Calculated properties

According to TASK, O_i near the a-Al$_2$O$_3$/a-SiO$_2$ interface (5.5 Å from interface 2 in a-Al$_2$O$_3$, bonded to 1 O for q = +2 and to 2 Al for q = -2) (remark: one site in one model; the glass itself may hold the carrier; includes a wider rearrangement of the stack; not converged with the cell's size; the same calculation in HSE06 missed its lab check) has a trap energy E$_T$ − E$_V$ for the +1/0 transition, with respect to the a-Al$_2$O$_3$ valence band of 0.65 eV.
At the HSE06 level, interstitial H near the interface of Al2O3 on cation-terminated In0.5Ga0.5As(001) (0.1 Å into the amorphous Al2O3 from interface 1, the upper cation-terminated (001) face of In0.5Ga0.5As against Al2O3, bonded to 1 O at charge +1, bonded to 1 O at charge -1) (remark: one site in one model; one charge is only metastable; the H stays a proton, with its electrons on the stack's own atoms; its depth differs with its charge; this method missed its lab check) shows a trap energy E$_T$ − E$_V$ for the +1/-1 transition, with respect to the a-Al$_2$O$_3$ valence band of 3.42 eV and a thermodynamic transition level (+1/-1), energy below the conduction band minimum of amorphous Al$_2$O$_3$ of 2.01 eV.